Calculated properties

Formula	Space group	System	Functional	Remark	a_iso(⁹¹Zr) [MHz]
monoclinic ZrO2	P2_1/c, monoclinic	substitutional Pd impurity at the Zr site (PdZr), charge +2, spin 1, about C1 symmetry, nucleus: Zr with 7 O at 2.03 to 2.33 Å, 2.33 Å from the atom with the most spin	HSE06 hybrid DFT	hardly checked against measurements for such a metal; a lower, rearranged state exists; the isotropic part is numerically unsure by about 3 MHz; the isotropic part lacks core polarization	8.71